When IrNi5 (space group Amm2) is calculated with PBEsol+DMFT, the calculated energy gap is 0.00 eV.
When a film with its surfaces parallel to the (001) planes of AuCuIn (around 14 Å in thickness, indices relative to the ordered structure's axes, outermost In exchanged for Sn) is calculated with HSE06, the calculated energy gap is 0.00 eV.
We ran HISS on a (110) film of HfZr2Ag (about 9 Å thick, with Ti for the outermost Zr) and found that its calculated energy gap is 0.00 eV.
We ran r²SCAN on RbK₂NbO₄ (space group I4̄2m) and found that its calculated energy gap is 4.20 eV.
We ran HSE06 on Rh2Ir5Pt (space group C222) and found that its calculated energy gap is 0.00 eV.
When Ca₂Pd₂Bi(100) surface (space group C2/c) (19.4 Å slab) is calculated with vdW-DF3-opt1, the calculated energy gap is 0.00 eV.
We ran HSE06 on BaSnO₃ (space group R3̄c) and found that its calculated energy gap is 2.58 eV. When BaSnO3 (perovskite, Pm-3m) is measured, the band gap is 3.1 eV.
When NaLiTiTeO6 (space group R3) is calculated with PBEsol, the calculated energy gap is 2.65 eV.